First-principles data

| compound | symmetry | theory | result |
|---|---|---|---|
| Fe2CrO5 | Cmcm | r²SCAN+U | highest spin moment in any atom-centred sphere 3.88 Bohr magnetons; relative energy of the lowest-lying non-altermagnetic spin structure (lowest altermagnet taken as zero) -71 meV per magnetic atom |
| Hf₅Fe₆Al | Immm, No. 71 | r2SCAN meta-GGA | ρλ figure of merit along the worst transport axis 28.5 ×10⁻¹⁶ Ω m² |